At the r²SCAN+rVV10 level, C27H34N6RuSi3 [R3] shows a H–C nearest-neighbor distance of 1.08 Å, a N–C nearest-neighbor distance of 1.34 Å, a first-neighbor distance r(C–C) of 1.38 Å, a H–Ru nearest-neighbor distance of 1.56 Å and a N–Si nearest-neighbor distance of 1.83 Å.

At the r2SCAN level, Rb2BiTeO6 [R-3m] shows a Te–O nearest-neighbor distance of 1.94 Å, a Bi–O nearest-neighbor distance of 2.19 Å and a Rb–O nearest-neighbor distance of 2.86 Å.

At the r2SCAN level, Ag2Cr3NbS8 [P2/m] shows a Cr–S nearest-neighbor distance of 2.38 Å, a Nb–S nearest-neighbor distance of 2.47 Å and an Ag–S nearest-neighbor distance of 2.51 Å.

According to r2SCAN, Lu2Nb2O7 [Fd-3m] has a Nb–O nearest-neighbor distance of 2.05 Å and a Lu–O nearest-neighbor distance of 2.21 Å.

At the r2SCAN level, Ce4O4Se3 [C2/m] shows a Ce–O nearest-neighbor distance of 2.33 Å and a first-neighbor distance r(Se–Se) of 2.80 Å.

At the r²SCAN+rVV10 level, Cs3NpPu3Te8 [R-3m] shows a Np–Te nearest-neighbor distance of 3.08 Å, a Pu–Te nearest-neighbor distance of 3.14 Å and a Cs–Te nearest-neighbor distance of 3.80 Å.

According to r²SCAN+U+rVV10, RbZnMnCl5 [C2/c] has a Zn–Cl nearest-neighbor distance of 2.26 Å, a Mn–Cl nearest-neighbor distance of 2.42 Å and a Rb–Cl nearest-neighbor distance of 3.17 Å.

At the r2SCAN level, Mg2CoSn2 [C2/c] shows a Co–Sn nearest-neighbor distance of 2.51 Å and a Mg–Co nearest-neighbor distance of 2.73 Å.

According to r²SCAN+rVV10, Sr3CeTh2P6 [C2/m] has a Ce–P nearest-neighbor distance of 2.88 Å, a Th–P nearest-neighbor distance of 2.91 Å and a Sr–P nearest-neighbor distance of 3.11 Å.

At the r2SCAN level, HfNbSn [P4/nmm] shows a first-neighbor distance r(Nb–Nb) of 2.82 Å, a Nb–Sn nearest-neighbor distance of 2.89 Å and a Hf–Sn nearest-neighbor distance of 2.91 Å.

According to r²SCAN+rVV10, Cs2NaLiTe2 [P-4m2] has a Li–Te nearest-neighbor distance of 3.03 Å, a Na–Te nearest-neighbor distance of 3.03 Å and a Cs–Na nearest-neighbor distance of 3.86 Å.

At the r²SCAN+rVV10 level, SrAl4Te7 [Pmn21] shows an Al–Te nearest-neighbor distance of 2.59 Å and a Sr–Te nearest-neighbor distance of 3.32 Å.